Ge-centred dangling bond with Si₂Ge back-bonds near the SiO2/Si0.25Ge0.75(001) interface with Si0.25Ge0.75 at its own relaxed lattice constant, 1.4 Å into the Si0.25Ge0.75 from interface 1, total charge +1, reaction: Ge-H + H on an anion → bare Ge + H2
functional: HISS
remark: one path at one site in one model; the reactants have a lower arrangement; the same calculation in HSE06 missed its lab check
energy of the reaction's starting state measured from an isolated uncharged dangling bond, H2 in vacuum and a hole at the Si0.25Ge0.75 valence-band top: 0.23 eV